Calculated properties

a learned potential, harmonic, on a structure that the potential relaxed and DFT didn't predicts that PbRbBr3 (R-3, no. 148) has a lowest Γ-point optical phonon frequency from a machine-learned potential (negative if imaginary) of 29 cm^-1, a maximum phonon frequency at Γ from a machine-learned interatomic potential (no NAC) of 131 cm^-1, a lowest phonon frequency at cell-doubling wavevectors from a machine-learning potential (negative if imaginary) of -10 cm^-1, a most negative phonon frequency (MLIP, 0 if no imaginary modes) of -10 cm^-1 and a maximum phonon frequency (machine-learning potential) of 150 cm^-1.

PET-MAD, harmonic (on a structure that the potential relaxed and DFT didn't) predicts that GaLuSr2O5 (Ima2, no. 46) has a lowest Γ-point optical phonon frequency from a machine-learned potential (negative if imaginary) of -100 cm^-1, a maximum phonon frequency at Γ from a machine-learned interatomic potential (no NAC) of 747 cm^-1, a lowest phonon frequency at cell-doubling wavevectors from a machine-learning potential (negative if imaginary) of -100 cm^-1, a most negative phonon frequency (MLIP, 0 if no imaginary modes) of -100 cm^-1 and a maximum phonon frequency (machine-learning potential) of 749 cm^-1.

PET-MAD, harmonic (on a structure that the potential relaxed and DFT didn't) predicts that W2KO6 (P4/mmm, no. 123) has a lowest Γ-point optical phonon frequency from a machine-learned potential (negative if imaginary) of 64 cm^-1, a maximum phonon frequency at Γ from a machine-learned interatomic potential (no NAC) of 669 cm^-1, a lowest phonon frequency at cell-doubling wavevectors from a machine-learning potential (negative if imaginary) of 41 cm^-1, a most negative phonon frequency (MLIP, 0 if no imaginary modes) of 0 cm^-1, a maximum phonon frequency (machine-learning potential) of 913 cm^-1 and a ⟨ω_ph⟩ (ML potential) of 329 cm^-1.

a learned potential, harmonic, on a structure that the potential relaxed and DFT didn't predicts that Pb2TlSm (P4/mmm, no. 123) (element: Sm) has a lowest Γ-point optical phonon frequency from a machine-learned potential (negative if imaginary) of 56 cm^-1, a maximum phonon frequency at Γ from a machine-learned interatomic potential (no NAC) of 118 cm^-1, a lowest phonon frequency at cell-doubling wavevectors from a machine-learning potential (negative if imaginary) of 36 cm^-1, a most negative phonon frequency (MLIP, 0 if no imaginary modes) of 0 cm^-1, a maximum phonon frequency (machine-learning potential) of 122 cm^-1 and a ⟨ω_ph⟩ (ML potential) of 70 cm^-1.

PET-MAD, harmonic (on a structure that the potential relaxed and DFT didn't) predicts that Ag3CsS2 (R-3m, no. 166) has a lowest Γ-point optical phonon frequency from a machine-learned potential (negative if imaginary) of 35 cm^-1, a maximum phonon frequency at Γ from a machine-learned interatomic potential (no NAC) of 327 cm^-1, a lowest phonon frequency at cell-doubling wavevectors from a machine-learning potential (negative if imaginary) of -26 cm^-1, a most negative phonon frequency (MLIP, 0 if no imaginary modes) of -26 cm^-1 and a maximum phonon frequency (machine-learning potential) of 329 cm^-1.

a learned potential, harmonic, on a structure that the potential relaxed and DFT didn't predicts that Ag3Cs3C16Cl6 (Pm, no. 6) has a lowest Γ-point optical phonon frequency from a machine-learned potential (negative if imaginary) of -14 cm^-1, a maximum phonon frequency at Γ from a machine-learned interatomic potential (no NAC) of 1575 cm^-1, a lowest phonon frequency at cell-doubling wavevectors from a machine-learning potential (negative if imaginary) of -52 cm^-1, a most negative phonon frequency (MLIP, 0 if no imaginary modes) of -52 cm^-1 and a maximum phonon frequency (machine-learning potential) of 1625 cm^-1.

a learned potential, harmonic, on a structure that the potential relaxed and DFT didn't gives CrCo2Br6 (Pnnm, no. 58) a lowest Γ-point optical phonon frequency from a machine-learned potential (negative if imaginary) of 40 cm^-1, a maximum phonon frequency at Γ from a machine-learned interatomic potential (no NAC) of 271 cm^-1, a lowest phonon frequency at cell-doubling wavevectors from a machine-learning potential (negative if imaginary) of 28 cm^-1, a most negative phonon frequency (MLIP, 0 if no imaginary modes) of 0 cm^-1, a maximum phonon frequency (machine-learning potential) of 271 cm^-1 and a ⟨ω_ph⟩ (ML potential) of 127 cm^-1.

a learned potential, harmonic, on a structure that the potential relaxed and DFT didn't predicts that C3S2Cl4 (Cmcm, no. 63) has a lowest Γ-point optical phonon frequency from a machine-learned potential (negative if imaginary) of 12 cm^-1, a maximum phonon frequency at Γ from a machine-learned interatomic potential (no NAC) of 1436 cm^-1, a lowest phonon frequency at cell-doubling wavevectors from a machine-learning potential (negative if imaginary) of -21 cm^-1, a most negative phonon frequency (MLIP, 0 if no imaginary modes) of -21 cm^-1 and a maximum phonon frequency (machine-learning potential) of 1436 cm^-1.

PET-MAD, harmonic (on a structure that the potential relaxed and DFT didn't) gives Cd4Cu2Ba3Ge6 (I4/mmm, no. 139) a lowest Γ-point optical phonon frequency from a machine-learned potential (negative if imaginary) of 19 cm^-1, a maximum phonon frequency at Γ from a machine-learned interatomic potential (no NAC) of 196 cm^-1, a lowest phonon frequency at cell-doubling wavevectors from a machine-learning potential (negative if imaginary) of 18 cm^-1, a most negative phonon frequency (MLIP, 0 if no imaginary modes) of 0 cm^-1, a maximum phonon frequency (machine-learning potential) of 196 cm^-1 and a ⟨ω_ph⟩ (ML potential) of 107 cm^-1.

PET-MAD, harmonic (on a structure that the potential relaxed and DFT didn't) predicts that NiMgLiH6 (F-43m, no. 216) (element: H) has a lowest Γ-point optical phonon frequency from a machine-learned potential (negative if imaginary) of 215 cm^-1, a maximum phonon frequency at Γ from a machine-learned interatomic potential (no NAC) of 1818 cm^-1, a lowest phonon frequency at cell-doubling wavevectors from a machine-learning potential (negative if imaginary) of 128 cm^-1, a most negative phonon frequency (MLIP, 0 if no imaginary modes) of 0 cm^-1, a maximum phonon frequency (machine-learning potential) of 1818 cm^-1 and a ⟨ω_ph⟩ (ML potential) of 801 cm^-1.

PET-MAD, harmonic (on a structure that the potential relaxed and DFT didn't) gives CdCuZr8 (P4/mmm, no. 123) a lowest Γ-point optical phonon frequency from a machine-learned potential (negative if imaginary) of 39 cm^-1, a maximum phonon frequency at Γ from a machine-learned interatomic potential (no NAC) of 194 cm^-1, a lowest phonon frequency at cell-doubling wavevectors from a machine-learning potential (negative if imaginary) of 20 cm^-1, a most negative phonon frequency (MLIP, 0 if no imaginary modes) of 0 cm^-1, a maximum phonon frequency (machine-learning potential) of 198 cm^-1 and a ⟨ω_ph⟩ (ML potential) of 121 cm^-1.

PET-OMat, harmonic (on a structure that the potential relaxed and DFT didn't) predicts that Cu8Mn5Sb (Cmmm, no. 65) has a lowest Γ-point optical phonon frequency from a machine-learned potential (negative if imaginary) of 81 cm^-1, a maximum phonon frequency at Γ from a machine-learned interatomic potential (no NAC) of 265 cm^-1, a lowest phonon frequency at cell-doubling wavevectors from a machine-learning potential (negative if imaginary) of 41 cm^-1, a most negative phonon frequency (MLIP, 0 if no imaginary modes) of 0 cm^-1, a maximum phonon frequency (machine-learning potential) of 266 cm^-1 and a ⟨ω_ph⟩ (ML potential) of 165 cm^-1.

PET-MAD, harmonic (on a structure that the potential relaxed and DFT didn't) predicts that KSrAs (P63/mmc) (at: M) has a lowest Γ-point optical phonon frequency from a machine-learned potential (negative if imaginary) of 83 cm^-1, a maximum phonon frequency at Γ from a machine-learned interatomic potential (no NAC) of 158 cm^-1, a lowest phonon frequency at cell-doubling wavevectors from a machine-learning potential (negative if imaginary) of 27 cm^-1, a most negative phonon frequency (MLIP, 0 if no imaginary modes) of 0 cm^-1, a maximum phonon frequency (machine-learning potential) of 183 cm^-1 and a ⟨ω_ph⟩ (ML potential) of 110 cm^-1.

a learned potential, harmonic, on a structure that the potential relaxed and DFT didn't predicts that SbPO2F4 (C2, no. 5) has a lowest Γ-point optical phonon frequency from a machine-learned potential (negative if imaginary) of 45 cm^-1, a maximum phonon frequency at Γ from a machine-learned interatomic potential (no NAC) of 1241 cm^-1, a lowest phonon frequency at cell-doubling wavevectors from a machine-learning potential (negative if imaginary) of -35 cm^-1, a most negative phonon frequency (MLIP, 0 if no imaginary modes) of -35 cm^-1 and a maximum phonon frequency (machine-learning potential) of 1386 cm^-1.

a learned potential, harmonic, on a structure that the potential relaxed and DFT didn't predicts that HfLi2Cl4F2 (I4/mmm, no. 139) has a lowest Γ-point optical phonon frequency from a machine-learned potential (negative if imaginary) of 30 cm^-1, a maximum phonon frequency at Γ from a machine-learned interatomic potential (no NAC) of 444 cm^-1, a lowest phonon frequency at cell-doubling wavevectors from a machine-learning potential (negative if imaginary) of 15 cm^-1, a most negative phonon frequency (MLIP, 0 if no imaginary modes) of 0 cm^-1, a maximum phonon frequency (machine-learning potential) of 623 cm^-1 and a ⟨ω_ph⟩ (ML potential) of 229 cm^-1.

a learned potential, harmonic, on a structure that the potential relaxed and DFT didn't predicts that Zn24Nd4CaBa7 (Cm, no. 8) has a lowest Γ-point optical phonon frequency from a machine-learned potential (negative if imaginary) of 27 cm^-1, a maximum phonon frequency at Γ from a machine-learned interatomic potential (no NAC) of 173 cm^-1, a lowest phonon frequency at cell-doubling wavevectors from a machine-learning potential (negative if imaginary) of 17 cm^-1, a most negative phonon frequency (MLIP, 0 if no imaginary modes) of 0 cm^-1, a maximum phonon frequency (machine-learning potential) of 174 cm^-1 and a ⟨ω_ph⟩ (ML potential) of 104 cm^-1.

a learned potential, harmonic, on a structure that the potential relaxed and DFT didn't predicts that Co5Li3O8 (R-3m, no. 166) has a lowest Γ-point optical phonon frequency from a machine-learned potential (negative if imaginary) of 168 cm^-1, a maximum phonon frequency at Γ from a machine-learned interatomic potential (no NAC) of 661 cm^-1, a lowest phonon frequency at cell-doubling wavevectors from a machine-learning potential (negative if imaginary) of 81 cm^-1, a most negative phonon frequency (MLIP, 0 if no imaginary modes) of 0 cm^-1, a maximum phonon frequency (machine-learning potential) of 661 cm^-1 and a ⟨ω_ph⟩ (ML potential) of 389 cm^-1.

a learned potential, harmonic, on a structure that the potential relaxed and DFT didn't gives L12 Co3Ta a lowest Γ-point optical phonon frequency from a machine-learned potential (negative if imaginary) of 172 cm^-1, a maximum phonon frequency at Γ from a machine-learned interatomic potential (no NAC) of 271 cm^-1, a lowest phonon frequency at cell-doubling wavevectors from a machine-learning potential (negative if imaginary) of 87 cm^-1, a most negative phonon frequency (MLIP, 0 if no imaginary modes) of 0 cm^-1, a maximum phonon frequency (machine-learning potential) of 290 cm^-1 and a ⟨ω_ph⟩ (ML potential) of 203 cm^-1.

PET-MAD, harmonic, on a structure that the potential relaxed and DFT didn't gives MoO3 (P-1, no. 2) a lowest Γ-point optical phonon frequency from a machine-learned potential (negative if imaginary) of 26 cm^-1, a maximum phonon frequency at Γ from a machine-learned interatomic potential (no NAC) of 1013 cm^-1, a lowest phonon frequency at cell-doubling wavevectors from a machine-learning potential (negative if imaginary) of 12 cm^-1, a most negative phonon frequency (MLIP, 0 if no imaginary modes) of 0 cm^-1, a maximum phonon frequency (machine-learning potential) of 1013 cm^-1 and a ⟨ω_ph⟩ (ML potential) of 393 cm^-1. Measurements on MoO3 (Pnma) find a highest zone-centre phonon of 996 cm⁻¹ (298 K, b_u Mo-O stretch, infrared).

PET-OMat, harmonic, on a structure that the potential relaxed and DFT didn't gives Mn2Ba2O5 (I4/mmm, no. 139) a lowest Γ-point optical phonon frequency from a machine-learned potential (negative if imaginary) of 92 cm^-1, a maximum phonon frequency at Γ from a machine-learned interatomic potential (no NAC) of 511 cm^-1, a lowest phonon frequency at cell-doubling wavevectors from a machine-learning potential (negative if imaginary) of 66 cm^-1, a most negative phonon frequency (MLIP, 0 if no imaginary modes) of 0 cm^-1, a maximum phonon frequency (machine-learning potential) of 511 cm^-1 and a ⟨ω_ph⟩ (ML potential) of 229 cm^-1.

PET-MAD, harmonic (on a structure that the potential relaxed and DFT didn't) predicts that AlSCl (Iba2) has a lowest Γ-point optical phonon frequency from a machine-learned potential (negative if imaginary) of 56 cm^-1, a maximum phonon frequency at Γ from a machine-learned interatomic potential (no NAC) of 570 cm^-1, a lowest phonon frequency at cell-doubling wavevectors from a machine-learning potential (negative if imaginary) of 21 cm^-1, a most negative phonon frequency (MLIP, 0 if no imaginary modes) of 0 cm^-1, a maximum phonon frequency (machine-learning potential) of 589 cm^-1 and a ⟨ω_ph⟩ (ML potential) of 253 cm^-1.

PET-OMat, harmonic (on a structure that the potential relaxed and DFT didn't) gives MnUO4 (Imma) a lowest Γ-point optical phonon frequency from a machine-learned potential (negative if imaginary) of 16 cm^-1, a maximum phonon frequency at Γ from a machine-learned interatomic potential (no NAC) of 695 cm^-1, a lowest phonon frequency at cell-doubling wavevectors from a machine-learning potential (negative if imaginary) of 53 cm^-1, a most negative phonon frequency (MLIP, 0 if no imaginary modes) of 0 cm^-1, a maximum phonon frequency (machine-learning potential) of 720 cm^-1 and a ⟨ω_ph⟩ (ML potential) of 299 cm^-1.

PET-MAD, harmonic, on a structure that the potential relaxed and DFT didn't predicts that Tl4RbCl5 (Pmn2_1, no. 31) has a lowest Γ-point optical phonon frequency from a machine-learned potential (negative if imaginary) of -11 cm^-1, a maximum phonon frequency at Γ from a machine-learned interatomic potential (no NAC) of 174 cm^-1, a lowest phonon frequency at cell-doubling wavevectors from a machine-learning potential (negative if imaginary) of -11 cm^-1, a most negative phonon frequency (MLIP, 0 if no imaginary modes) of -11 cm^-1 and a maximum phonon frequency (machine-learning potential) of 178 cm^-1.

PET-OMat, harmonic (on a structure that the potential relaxed and DFT didn't) gives Ag3K3F13 (P1, no. 1) a lowest Γ-point optical phonon frequency from a machine-learned potential (negative if imaginary) of 27 cm^-1, a maximum phonon frequency at Γ from a machine-learned interatomic potential (no NAC) of 583 cm^-1, a lowest phonon frequency at cell-doubling wavevectors from a machine-learning potential (negative if imaginary) of 10 cm^-1, a most negative phonon frequency (MLIP, 0 if no imaginary modes) of 0 cm^-1, a maximum phonon frequency (machine-learning potential) of 602 cm^-1 and a ⟨ω_ph⟩ (ML potential) of 217 cm^-1.

a learned potential, harmonic, on a structure that the potential relaxed and DFT didn't gives CsSbS2 (C2/c, no. 15) a lowest Γ-point optical phonon frequency from a machine-learned potential (negative if imaginary) of 24 cm^-1, a maximum phonon frequency at Γ from a machine-learned interatomic potential (no NAC) of 351 cm^-1, a lowest phonon frequency at cell-doubling wavevectors from a machine-learning potential (negative if imaginary) of 6 cm^-1, a most negative phonon frequency (MLIP, 0 if no imaginary modes) of 0 cm^-1, a maximum phonon frequency (machine-learning potential) of 361 cm^-1 and a ⟨ω_ph⟩ (ML potential) of 148 cm^-1.

PET-MAD, harmonic (on a structure that the potential relaxed and DFT didn't) predicts that ThRbCsBr6 (I-4, no. 82) has a lowest Γ-point optical phonon frequency from a machine-learned potential (negative if imaginary) of 19 cm^-1, a maximum phonon frequency at Γ from a machine-learned interatomic potential (no NAC) of 178 cm^-1, a lowest phonon frequency at cell-doubling wavevectors from a machine-learning potential (negative if imaginary) of 9 cm^-1, a most negative phonon frequency (MLIP, 0 if no imaginary modes) of 0 cm^-1, a maximum phonon frequency (machine-learning potential) of 194 cm^-1 and a ⟨ω_ph⟩ (ML potential) of 77 cm^-1.

a learned potential, harmonic, on a structure that the potential relaxed and DFT didn't gives α-Gd2S3 a lowest Γ-point optical phonon frequency from a machine-learned potential (negative if imaginary) of 55 cm^-1, a maximum phonon frequency at Γ from a machine-learned interatomic potential (no NAC) of 346 cm^-1, a lowest phonon frequency at cell-doubling wavevectors from a machine-learning potential (negative if imaginary) of 42 cm^-1, a most negative phonon frequency (MLIP, 0 if no imaginary modes) of 0 cm^-1, a maximum phonon frequency (machine-learning potential) of 346 cm^-1 and a ⟨ω_ph⟩ (ML potential) of 192 cm^-1.

a learned potential, harmonic, on a structure that the potential relaxed and DFT didn't gives Li3PS4 (P-43m, no. 215) a lowest Γ-point optical phonon frequency from a machine-learned potential (negative if imaginary) of 89 cm^-1, a maximum phonon frequency at Γ from a machine-learned interatomic potential (no NAC) of 596 cm^-1, a lowest phonon frequency at cell-doubling wavevectors from a machine-learning potential (negative if imaginary) of 29 cm^-1, a most negative phonon frequency (MLIP, 0 if no imaginary modes) of 0 cm^-1, a maximum phonon frequency (machine-learning potential) of 611 cm^-1 and a ⟨ω_ph⟩ (ML potential) of 289 cm^-1.

PET-MAD, harmonic, on a structure that the potential relaxed and DFT didn't predicts that CsCuCdSe2 (I-4m2) (element: Cu) has a lowest Γ-point optical phonon frequency from a machine-learned potential (negative if imaginary) of 34 cm^-1, a maximum phonon frequency at Γ from a machine-learned interatomic potential (no NAC) of 172 cm^-1, a lowest phonon frequency at cell-doubling wavevectors from a machine-learning potential (negative if imaginary) of 20 cm^-1, a most negative phonon frequency (MLIP, 0 if no imaginary modes) of 0 cm^-1, a maximum phonon frequency (machine-learning potential) of 188 cm^-1 and a ⟨ω_ph⟩ (ML potential) of 89 cm^-1.

a learned potential, harmonic, on a structure that the potential relaxed and DFT didn't predicts that VTlI4 (P-1, no. 2) has a lowest Γ-point optical phonon frequency from a machine-learned potential (negative if imaginary) of 27 cm^-1, a maximum phonon frequency at Γ from a machine-learned interatomic potential (no NAC) of 232 cm^-1, a lowest phonon frequency at cell-doubling wavevectors from a machine-learning potential (negative if imaginary) of 10 cm^-1, a most negative phonon frequency (MLIP, 0 if no imaginary modes) of 0 cm^-1, a maximum phonon frequency (machine-learning potential) of 252 cm^-1 and a ⟨ω_ph⟩ (ML potential) of 90 cm^-1.

PET-OMat, harmonic (on a structure that the potential relaxed and DFT didn't) predicts that BeNi2NaAs (P4/nmm, no. 129) has a lowest Γ-point optical phonon frequency from a machine-learned potential (negative if imaginary) of 91 cm^-1, a maximum phonon frequency at Γ from a machine-learned interatomic potential (no NAC) of 455 cm^-1, a lowest phonon frequency at cell-doubling wavevectors from a machine-learning potential (negative if imaginary) of 31 cm^-1, a most negative phonon frequency (MLIP, 0 if no imaginary modes) of 0 cm^-1, a maximum phonon frequency (machine-learning potential) of 457 cm^-1 and a ⟨ω_ph⟩ (ML potential) of 227 cm^-1.

PET-MAD, harmonic (on a structure that the potential relaxed and DFT didn't) gives Al2AgLiS4 (Pc, no. 7) a lowest Γ-point optical phonon frequency from a machine-learned potential (negative if imaginary) of 43 cm^-1, a maximum phonon frequency at Γ from a machine-learned interatomic potential (no NAC) of 460 cm^-1, a lowest phonon frequency at cell-doubling wavevectors from a machine-learning potential (negative if imaginary) of 41 cm^-1, a most negative phonon frequency (MLIP, 0 if no imaginary modes) of 0 cm^-1, a maximum phonon frequency (machine-learning potential) of 493 cm^-1 and a ⟨ω_ph⟩ (ML potential) of 255 cm^-1.